First-principles data

| Formula | Symmetry | Case | Functional | Remark | Result |
|---|---|---|---|---|---|
| Cd2SnSiSb4 | I-42m | - | PBEsol+D3(BJ) | doubtful: it includes the strain energy of another functional's geometry | ΔH$_f$ 0.2 eV/atom |
| monoclinic Sc$_3$Se$_2$S$_2$ | C2/m | +2% biaxial strain parallel to (001) | GGA-PBEsol | without LO-TO splitting | top zone-centre optical mode 305 cm^-1 |
| InGeCrF6 | P3 | +0.75% uniaxial strain along [11-20] | HSE | - | theoretical electronic band gap 3.5 eV |
| orthorhombic ordered CuTi$_2$Sb$_{0.5}$P$_{2.5}$ | Fmm2 | - | GGA-PBEsol | - | compression modulus 140 GPa |
| W2GaP | P4mm | on the lattice of W2SiP | r²SCAN | - | minimum optical phonon frequency ω$_{min}$ at the Γ point (imaginary modes negative) 141.9 cm^-1 |
| cubic SnCoGe | F-43m | - | PET-OMAD-S (machine-learned potential) | - | compression modulus 115 GPa |
| trigonal Sr$_2$H$_3$Br | P-3m1 | - | SOGGA | - | hole effective mass m$_h$* harmonically averaged over directions 0.258 m_e; G$_{VRH}$ 25.57 GPa; Young's modulus E in the Hill approximation 63.09 GPa; C$_{11}$ 81.55 GPa; C$_{12}$ 26.85 GPa |
| orthorhombic copper(II) metasilicate | Pmma | -1.5% [010] uniaxial strain | rVV10 | not the ground state; without LO-TO splitting | top zone-centre optical mode 1021 cm^-1 |